Q: What does TM give for a neutral vacant Pt site in CuPtSb (F4̄3m) (24-atom cell, from the pure elements) (remark: doubtful: it includes the strain energy of another functional's geometry)?
A: The E_f is 1.41 eV.

Q: What does SevenNet-l3i5 (machine-learned potential) give for Zr₃TiPd₁₂ (P3̄m1)?
A: The formation energy is -0.76 eV/atom.

Task: estimate the DFT (PBEsol) result for the ZrTiGe₂O₈(100) surface (Cmm2) (9.6 Å film).
Answer: computed minimum vertical band gap 1.087 eV

Task: estimate the hybrid DFT (HSE06) result for the Cd₂Mn₃O₈(110) surface (C2/m) (15.1 Å film) (remark: not the ground state).
Answer: VBM depth below vacuum 6.91 eV

Task: estimate the DFT (LDA) result for the FeCo₄Ni₄(001) surface (I4/mmm) (6.9 Å film).
Answer: work function Φ 4.66 eV

Q: What does DFT (r2SCAN) give for Y₂HfTi₃Rh₆ (I4mm)?
A: The computed energy band gap is 0.00 eV.

Q: What does DFT (PBEsol) give for the PtPd₂Te₆(101̄0) surface (R3̄) (8.1 Å film)?
A: The density of states N(E) averaged over approximately E_F ± 0.2 eV is 0.558 states/eV per atom.

Task: estimate the BEEF-vdW result for a neutral P antisite on the Ga site (site 2 of 7) in Ga₇P₆As (R3m) (42-atom cell, from the pure elements) (remark: doubtful: it includes the strain energy of another functional's geometry).
Answer: E_f 2.93 eV

Task: estimate the PET-OMAD-S (machine-learned potential) result for CdSnBi2 (I-42d).
Answer: formation energy 0.11 eV/atom

Q: What does DFT (PBEsol) give for the Fr₅HF₄(100) surface (I4/m) (9.7 Å film)?
A: The VBM depth below vacuum is 2.91 eV.

Q: What does SevenNet-0 (machine-learned potential) give for the (110) surface of Ti4TaFe5 (P4/mmm) (8.3 Å film)?
A: The E_surf is 1.97 J m-2.

Q: What does r²SCAN+D3(BJ) give for the (11-20) surface of Ti3VCN3 (R3m) (4.4 Å film) (remark: doubtful: it includes the strain energy of another functional's geometry)?
A: The E_surf is 3.61 J m-2.